DFT results

the aqueous cleavage of the Si-Si bond of SiH2(OH)-Si(GeH3)3 (a cluster model of SiGe) by water, 3 further explicit waters, in pure water, direct path with no adduct | B3LYP-D4/C-PCM (remark: this method missed its lab check) | Gibbs energy rise at 25 °C (between the two points that set ωB97M-V's barrier): 103.9 kJ/mol
attack of HF on Si(OH)3-OSn(OH)3 (a cluster representing tin silicate) that breaks the Si–O bond in water, 3 additional explicit water molecules, 1 M etchant, associative mechanism | B3LYP-D4/C-PCM (remark: this method missed its lab check; the metal has fewer neighbors than in many solids, so may react far more easily than its film; the metal may hold too few waters; forms with a further bridge, which can be much lower, were left out) | Gibbs energy rise at 25 °C (between the two points that set ωB97M-V's barrier): 70.0 kJ/mol
OH⁻-mediated Si–N bond scission in the SiCN model cluster Si(CH3)2(NH2)-NHSiH3 in water, 3 additional explicit water molecules, 1 M etchant, associative mechanism | B3LYP-D4/C-PCM (remark: this method missed its lab check; ωB97M-V's Si-N barriers are far below those from measured etch rates) | Gibbs energy rise at 25 °C (between the two points that set ωB97M-V's barrier): 100.4 kJ/mol
aqueous-phase scission of the silicon–germanium bond in Si(GeH3)3-GeH3 (a molecular model for SiGe) by the F⁻ ion, 3 additional explicit water molecules, 1 M etchant, associative mechanism | B3LYP-D4/C-PCM (remark: this method missed its lab check; ωB97M-V's barriers for Ge and SiGe are far above those from measured etch rates) | Gibbs energy rise at 25 °C (between the two points that set ωB97M-V's barrier): 127.6 kJ/mol
aqueous SiH(SiH3)2-H + H2F3⁻ reaction (Si-H cleavage, Si cluster model), 3 additional explicit water molecules, 1 M etchant, associative mechanism | B3LYP-D4/C-PCM (remark: this method missed its lab check) | Gibbs energy rise at 25 °C (between the two points that set ωB97M-V's barrier): 96.2 kJ/mol
acid hydrolysis of the B–F bond in [BF3–F]⁻ by H3O⁺ in aqueous solution, 3 additional explicit water molecules, 1 M etchant, direct pathway without adduct formation | B3LYP-D4/C-PCM (remark: this method missed its lab check) | Gibbs energy rise at 25 °C (between the two points that set ωB97M-V's barrier): 125.3 kJ/mol
hydrolytic cleavage of the silicon–nitrogen bond of the SiCN model compound Si(NH2)3-N(CH3)SiH3 facilitated by aqueous H3PO4, 3 additional explicit water molecules, 1 M etchant, associative mechanism | B3LYP-D4/C-PCM (remark: this method missed its lab check; probably overstates the barrier, as another protonated group would leave first; rough, as its top isn't a saddle; B3LYP-D4 and ωB97M-V disagree, so the saddle may be misplaced; ωB97M-V's Si-N barriers are far below those from measured etch rates) | Gibbs energy rise at 25 °C (between the two points that set ωB97M-V's barrier): 47.0 kJ/mol
the aqueous cleavage of the Si-N bond of Si(NH2)3-NH2 (a cluster model of silicon nitride) by H2F3⁻, 3 further explicit waters, etchant at 1 mol/L, associative path | B3LYP-D4/C-PCM (remark: this method missed its lab check; ωB97M-V's Si-N barriers are far below those from measured etch rates) | Gibbs energy rise at 25 °C (between the two points that set ωB97M-V's barrier): 16.2 kJ/mol
the aqueous cleavage of the Sn-O bond of Sn(OH)3-OIn(OH)2(H2O) (a cluster model of an oxide of In, Ga, Zn or Sn, such as IGZO or ITO) by H2O2 (keeping its O-O bond), 3 further explicit waters, etchant at 1 mol/L, a path on which the metal first binds the new group | B3LYP-D4/C-PCM (remark: this method missed its lab check; the metal has fewer neighbors than in many solids, so may react far more easily than its film; the metal may hold too few waters; ωB97M-V's barriers on metals are below measured ones; forms with a further bridge, which can be much lower, were left out) | Gibbs energy rise at 25 °C (between the two points that set ωB97M-V's barrier): 37.3 kJ/mol
NH3-assisted hydrolysis of the Si–H bond of the silicon cluster model Si(SiH3)3-H in aqueous solution, 3 additional explicit water molecules, 1 M etchant, associative mechanism | B3LYP-D4/C-PCM (remark: this method missed its lab check) | Gibbs energy rise at 25 °C (between the two points that set ωB97M-V's barrier): 114.7 kJ/mol
the aqueous cleavage of the Si-H bond of Si(OSiH3)3-H (a cluster model of silicon's native oxide) by water (helped by F⁻), 3 further explicit waters, etchant at 1 mol/L, associative path | B3LYP-D4/C-PCM (remark: this method missed its lab check) | Gibbs energy rise at 25 °C (between the two points that set ωB97M-V's barrier): 108.6 kJ/mol
hydrolytic cleavage of the silicon–oxygen bond of the SiO2 model compound Si(OH)F2-OSiH3 facilitated by aqueous HF, 3 additional explicit water molecules, 1 M etchant, associative mechanism | B3LYP-D4/C-PCM (remark: this method missed its lab check) | Gibbs energy rise at 25 °C (between the two points that set ωB97M-V's barrier): 56.3 kJ/mol
aqueous cleavage of the B-N bond of B(OH)2-NHBH2 (a cluster model of boron nitride) by F⁻, 3 additional explicit water molecules, 1 M etchant, associative mechanism | B3LYP-D4/C-PCM (remark: this method missed its lab check) | Gibbs energy rise at 25 °C (between the two points that set ωB97M-V's barrier): 122.0 kJ/mol
Ge–N bond-breaking reaction of Ge(OH)3-NH2 (a cluster representing an oxidized germanium nitride surface) with F⁻ in water, 3 additional explicit water molecules, 1 M etchant, associative mechanism | B3LYP-D4/C-PCM (remark: this method missed its lab check) | Gibbs energy rise at 25 °C (between the two points that set ωB97M-V's barrier): 37.1 kJ/mol
rupture of the silicon–oxygen bond of the low-k organosilicate model compound Si(CH3)2(OH)-OH by the combined action of HF and H3O⁺ in an aqueous medium, 3 extra explicit H2O, [preassociated etchant] = 1 M, direct route, no adduct | B3LYP-D4/C-PCM (remark: this method missed its lab check) | Gibbs energy rise at 25 °C (between the two points that set ωB97M-V's barrier): 61.7 kJ/mol
the aqueous cleavage of the Sn-O bond of Sn(OH)3-OSi(OH)3 (a cluster model of a silicate of Sn) by HF, 3 further explicit waters, etchant at 1 mol/L, a path on which the metal first binds the new group | B3LYP-D4/C-PCM (remark: this method missed its lab check; the metal has fewer neighbors than in many solids, so may react far more easily than its film; the metal may hold too few waters; ωB97M-V's barriers on metals are below measured ones; forms with a further bridge, which can be much lower, were left out) | Gibbs energy rise at 25 °C (between the two points that set ωB97M-V's barrier): 45.0 kJ/mol
aqueous cleavage of the Si-Si bond of Si(OSiH3)(SiH3)(OH)-SiH3 (a cluster model of silicon with oxygen) by HF2⁻, 3 additional explicit water molecules, 1 M etchant, associative mechanism | B3LYP-D4/C-PCM (remark: this method missed its lab check) | Gibbs energy rise at 25 °C (between the two points that set ωB97M-V's barrier): 75.3 kJ/mol
the aqueous cleavage of the Si-Si bond of Si(OSiH3)(SiH3)(OH)-SiH3 (a cluster model of silicon with oxygen) by water, 3 further explicit waters, in pure water, associative path | B3LYP-D4/C-PCM (remark: this method missed its lab check) | Gibbs energy rise at 25 °C (between the two points that set ωB97M-V's barrier): 101.1 kJ/mol
Sn–O bond cleavage in Sn(OH)3-OSn(OH)3 (a cluster model of SnO2) by HF in aqueous solution, 3 additional explicit H₂O, etchant at 1 mol L⁻¹, path starting with binding of the new group at the metal center | B3LYP-D4/C-PCM (remark: this method missed its lab check; the metal has fewer neighbors than in many solids, so may react far more easily than its film; the metal may hold too few waters; ωB97M-V's barriers on metals are below measured ones; forms with a further bridge, which can be much lower, were left out) | Gibbs energy rise at 25 °C (between the two points that set ωB97M-V's barrier): 45.6 kJ/mol
aqueous cleavage of the Si-Si bond of Si(OH)-Si under the dimer of a nine-atom cage cut from Si(100) and capped with H (a cluster model of silicon) by HF, 3 additional explicit water molecules, 1 M etchant, associative mechanism | B3LYP-D4/C-PCM (remark: this method missed its lab check) | Gibbs energy rise at 25 °C (between the two points that set ωB97M-V's barrier): 88.1 kJ/mol
aqueous cleavage of the Si-O bond of Si(CH3)2-O in the ring Si(CH3)2O(SiH2O)2 (a cluster model of a low-k organosilicate) by acid hydrolysis with H3O⁺, 3 additional explicit water molecules, 1 M etchant, direct pathway without adduct formation | B3LYP-D4/C-PCM (remark: this method missed its lab check; probably too high, as the hydronium must stay beside the bond) | Gibbs energy rise at 25 °C (between the two points that set ωB97M-V's barrier): 106.0 kJ/mol
Si–Ge bond cleavage in SiH2(GeH3)-GeH3 (SiGe cluster model) by OH⁻ and N(CH3)4⁺ in aqueous solution, 3 more waters included explicitly, 1 mol dm⁻³ etchant with its components already associated, proceeds associatively | B3LYP-D4/C-PCM (remark: this method missed its lab check; a structure keeps a stray imaginary mode; the vibrations don't confirm a saddle; ωB97M-V's barriers for Ge and SiGe are far above those from measured etch rates) | Gibbs energy rise at 25 °C (between the two points that set ωB97M-V's barrier): 61.1 kJ/mol
aqueous cleavage of the As-O bond of As(OH)2-OAs(OH)2 (a cluster model of the native oxide of a III-V compound of As) by HCl, 3 extra explicit H2O, [preassociated etchant] = 1 M, direct route, no adduct | B3LYP-D4/C-PCM (remark: this method missed its lab check) | Gibbs energy rise at 25 °C (between the two points that set ωB97M-V's barrier): 30.1 kJ/mol
breaking of the Si-N bond of the SiN_x model cluster SiH(OH)2-NHSiH3 by the HF/H3O⁺ pair in water, 3 more waters included explicitly, 1 mol dm⁻³ etchant with its components already associated, proceeds associatively | B3LYP-D4/C-PCM (remark: this method missed its lab check; ωB97M-V's Si-N barriers are far below those from measured etch rates) | Gibbs energy rise at 25 °C (between the two points that set ωB97M-V's barrier): 25.9 kJ/mol